Simulation summary

Compound; Symmetry; Case; Method; Remark; Surface energy per unit area [J/m^2]
AgAl2Cu; Cm; (010)-oriented surface, 5.9 Å film; GGA-PBE; -; 0.93
CuNbO3; R-3c; (11-20)-oriented surface, 7.7 Å film; GGA-PBEsol; -; 0.92
CCo2Se; Pmn2_1; (100)-oriented surface, 8.3 Å film; PW91; doubtful: it includes the strain energy of another functional's geometry; 0.42
CoCuGe2; Pmn2_1; (100)-oriented surface, 3.5 Å film; PET-OMat-S (machine-learned potential); -; 1.06
AlCoCu; F-43m; (110)-oriented surface, 3.9 Å film; GGA-PBE; -; 1.17
MgAl; Fd-3m; (001) surface, 6.4 Å film; LDA; doubtful: it includes the strain energy of another functional's geometry; 0.96
chromium(III) tantalate (CrTaO4); Cmmm; (010)-oriented surface, 9.8 Å film; GGA-PBEsol; -; 0.69
Fe2CoNi; P4/mmm; (110) surface, 8.1 Å film; GGA-PBEsol; -; 2.23
CrPdSb2; P-3m1; (10-10)-oriented surface, 14.1 Å film; GGA-PBEsol; -; 0.90
NiPd; R-3m; (11-20) surface, 3.9 Å film; LDA; -; 2.38
ordered PbS0.8Te0.2; C2/m; (010)-oriented surface, 6.5 Å film; PET-OMat-S (machine-learned potential); -; 0.47
Mo2Ti; Fmmm; (010)-oriented surface, 9.1 Å film; r²SCAN+rVV10; doubtful: it includes the strain energy of another functional's geometry; 2.82
In3P2Sb; Imm2; (010) surface, 13.1 Å film; PBE+D4; -; 0.78
B2FeNi; Pmn2_1; (100)-oriented surface, 4.6 Å film; RPBE; doubtful: it includes the strain energy of another functional's geometry; 2.69
CoP2PtW2; Pmn2_1; (100)-oriented surface, 7.9 Å film; GGA-PBE; -; 1.84
GeSb2SnTe5; Cm; (010)-oriented surface, 9.3 Å film; GGA-PBE; -; 0.18